Sn at the In position (Sn_In) (site 2 of 2) in Au1 In3 Ti4 [P4/mmm] (1 out of 12) was studied in DFT (r2SCAN), where its ΔE_sub equals -0.03 eV.

Within r2SCAN+D3(BJ), Se at the S position (Se_S) (next to 2 Hg and 2 Zn) in Hg3 Mg1 S6 Zn2 [Cm] (1 out of 18) (remark: doubtful: it includes the strain energy of another functional's geometry) is found to have a ΔE_sub of 0.25 eV.

Within hybrid DFT (HSE06), the (110) face of Ir1 Nb2 Pd1 [P4/mmm] (film thickness 6.0 Å) is found to have a calculated E_g of 0.00 eV.

Within hybrid DFT (HSE06), Ba2PtSi [Amm2] is found to have a DOS near E_F (about ±0.2 eV) of 0.372 states/eV per atom.